[HSE06 on r2SCAN geometries] amorphous mixed oxide of indium, gallium and zinc in the atomic proportions 1:1:2, O atom (bonded to 2 In, 1 Ga and 1 Zn at 1.92 to 2.38 Å), quenched sample no. 3, free of defects (remark: such values missed their lab check; a learned potential made the glass): ¹⁷O quadrupolar coupling constant C_Q = 2.18 MHz
[ωB97M-V//ωB97X-D3(BJ)] gas-phase fragmentation of MoHF3⁺ to F⁺ and neutral MoHF2 (remark: not checked against measurements): energy of dissociation at 0 K = 13.04 eV
[RPBE//rev-vdW-DF2] H adatom on Ir(111) precovered with 15.5 Zn atoms per nm², periodic surface cell of 1.03 square nanometres (remark: the same calculation in rev-vdW-DF2 missed its lab check on clean surfaces): formation energy with H2(g) as the reference state = 0.54 eV, coverage-induced change in adsorption energy from the clean surface (positive if weaker) = 0.91 eV
[rev-vdW-DF2] C in-diffusion saddle point for the Si termination of CoSi2(111), θ_C = 2.0 atoms/nm², between the lowest surface minimum and the lowest subsurface minimum at depth ≤ 2.58 Å: C vibrational frequency (lower of two transverse modes, frozen lattice) = 488 cm^-1, C vibrational frequency (higher of two transverse modes, frozen lattice) = 647 cm^-1
[RPBE on rescaled rev-vdW-DF2 geometries] single B dopant replacing a host atom 2.3 Å under the Ru(10-11) surface (remark: the same calculation in rev-vdW-DF2 missed its lab check on pure metals; a host atom moved far off its site): substitutional impurity formation energy (μ_B set by gaseous BH3 minus 3/2 H2, μ_Ru by bulk solid Ru) = 0.79 eV, energy of the impurity at this site relative to the same kind of site 4.4 Å deep (negative means more stable here) = -0.25 eV
[CCSD(T)//ωB97X-D3(BJ)] reaction Si(CF3)F2(g) + e⁻ → SiF2(g) + CF3⁺(g) + 2e⁻ (remark: not checked against measurements): thermodynamic energy threshold E_thr at 0 K = 10.43 eV
[r2SCAN with semicore states] amorphous InGaZnO4 (cooled at 3 K/ps), O atom (bonded to 1 In, 1 Ga and 2 Zn at 1.83 to 2.17 Å), defect-free, quenched sample 2 (remark: such values missed their lab check; a learned potential made the glass): ¹⁷O quadrupolar coupling constant C_Q = 3.28 MHz
[RPBE//rev-vdW-DF2] the reaction AlH2(Cp)* → AlH(Cp)* + H* on Al-terminated Al3Ta(110) (remark: this method puts whole depositions too far uphill): reaction energy E_rxn, non-interacting separate adsorbates = 0.71 eV